First-principles data

r2SCAN+rVV10 gives Fm-3m Co2FeAl(110) on I-42d CuInSe2(110) a closest atomic contact across the interface of 2.34 angstrom and a potential step due to the interface dipole of 0.366 eV.
r2SCAN+rVV10 predicts that the fcc Cu (100)/tetragonal ZrO2 (001) interface has a closest atomic contact across the interface of 2.10 angstrom and a potential step due to the interface dipole of 0.325 eV.